Computed values

[HSE06] monoclinic hafnium oxide in P21/c, P substitutional on O, on the O site with 3 Hf neighbours at a mean 2.08 Å, net spin 0 μB at charge +7 and 1 μB at charge +6 (remark: it has rearranged away from the named sites; one charge is never the lowest (negative U); an unsure charge correction; such values missed their lab check): photoluminescence linewidth at 0 K for recombination of a conduction-band electron with the defect in charge state +7 = 0.41 eV